Simulation summary

PET-OMat-S (machine-learned potential) gives Ni2GaSb (Pmn21) (remark: without LO-TO splitting) a top optical phonon of 234 cm⁻¹.
MEAM (force field) gives MnFe2Co (P3m1) (remark: without LO-TO splitting) a top optical phonon of 276 cm⁻¹.
PET-OMat-S (machine-learned potential) gives VW2CN2 (Amm2) (remark: without LO-TO splitting) a top optical phonon of 677 cm⁻¹.
r²SCAN gives ScTaMnCo (P4mm) (remark: without LO-TO splitting) a top optical phonon of 293 cm⁻¹.
PET-OMat-S+D3(BJ) (machine-learned potential) gives BiSb3S3Te3 (Cm) (remark: without LO-TO splitting) a top optical phonon of 227 cm⁻¹.
PBEsol predicts that TaNbCP (P-6m2) (remark: without LO-TO splitting) has a top optical phonon of 563 cm⁻¹.
MACE-MPA-0 (machine-learned potential) gives Sc2In2AlN5 (C2/m) (remark: without LO-TO splitting) a top optical phonon of 573 cm⁻¹.
PET-OMat-S (machine-learned potential) gives ScVSi2 (Pmc21) (remark: without LO-TO splitting) a top optical phonon of 449 cm⁻¹.
MACE-MPA-0 (machine-learned potential) predicts that CaCoNiAs2 (I-4m2) (remark: without LO-TO splitting) has a top optical phonon of 225 cm⁻¹.
PET-OMat-S (machine-learned potential) gives Ru2NiCu (R-3m) (remark: without LO-TO splitting) a top optical phonon of 255 cm⁻¹.
EAM (force field) gives TaWMo2 (Cmm2) (remark: without LO-TO splitting) a top optical phonon of 260 cm⁻¹.
PET-OMat-S (machine-learned potential) predicts that AgCuAs2S2 (Pmn21) (remark: without LO-TO splitting) has a top optical phonon of 370 cm⁻¹.
PET-MAD-S 1.6 (machine-learned potential) predicts that Pd2GeSi (P21) (remark: without LO-TO splitting) has a top optical phonon of 331 cm⁻¹.
EAM (force field) predicts that Ti2CoCu (P21/m) (remark: without LO-TO splitting) has a top optical phonon of 281 cm⁻¹.
PET-OMAD-S+D3(BJ) (machine-learned potential) gives Ga2TeSe (P-3m1) (remark: without LO-TO splitting) a top optical phonon of 294 cm⁻¹.
SevenNet-l3i5 (machine-learned potential) gives MgCdZnO3 (P3m1) (remark: without LO-TO splitting) a top optical phonon of 499 cm⁻¹.
MACE-MPA-0 (machine-learned potential) predicts that CoNiCu (P3m1) (remark: without LO-TO splitting) has a top optical phonon of 245 cm⁻¹.
SevenNet-l3i5 (machine-learned potential) predicts that PtNi2Cu2Al5 (P3m1) (remark: without LO-TO splitting) has a top optical phonon of 380 cm⁻¹.
PET-MAD-S 1.6 (machine-learned potential) predicts that RbKGeF6 (P3m1) (remark: without LO-TO splitting) has a top optical phonon of 596 cm⁻¹.
PET-MAD-S 1.6 (machine-learned potential) gives Ti3CN2 (P-3m1) (remark: without LO-TO splitting) a top optical phonon of 609 cm⁻¹.
rigid-ion Morse (force field) predicts that zinc metasilicate (ZnSiO3) (C2/m) (remark: doubtful: it relaxed to a cell whose proportions differ from the given one's by over 8%; without LO-TO splitting) has a top optical phonon of 967 cm⁻¹.
PET-OMat-S (machine-learned potential) predicts that RuCoAl2 (P4/mmm) (remark: without LO-TO splitting) has a top optical phonon of 365 cm⁻¹.
SevenNet-l3i5 (machine-learned potential) predicts that Mo3WSi8 (Immm) (remark: without LO-TO splitting) has a top optical phonon of 474 cm⁻¹.
PET-MAD-S 1.6 (machine-learned potential) gives YLuSe2F2 (R-3m) (remark: without LO-TO splitting) a top optical phonon of 438 cm⁻¹.
PBE gives Hg2Zn2S3Se (P3m1) (remark: without LO-TO splitting) a top optical phonon of 305 cm⁻¹.
PET-OMat-S (machine-learned potential) predicts that Na2CdSnSe4 (C2/m) (remark: without LO-TO splitting) has a top optical phonon of 195 cm⁻¹.
PBEsol gives HfZrN2 (P-6m2) (remark: without LO-TO splitting) a top optical phonon of 656 cm⁻¹.
SevenNet-l3i5 (machine-learned potential) gives MgFeB4 (P6/mmm) (remark: without LO-TO splitting) a top optical phonon of 780 cm⁻¹.
PET-OMat-S (machine-learned potential) predicts that CuZnSSe (P3m1) (remark: without LO-TO splitting) has a top optical phonon of 284 cm⁻¹.
PET-OMat-S (machine-learned potential) gives Sn2GeSeTe2 (P3m1) (remark: without LO-TO splitting) a top optical phonon of 157 cm⁻¹.
MACE-MPA-0+D3(BJ) (machine-learned potential) predicts that YSc2In3N6 (C2/m) (remark: without LO-TO splitting) has a top optical phonon of 514 cm⁻¹.
MACE-MPA-0 (machine-learned potential) gives ScCu2InO4 (P-3m1) (remark: without LO-TO splitting) a top optical phonon of 679 cm⁻¹.